{"formula": "Sr4ZnCdPb4O2S12", "sg": "P-4, #81", "xc": "LDA", "theoretical smallest direct gap [eV]": 0.921}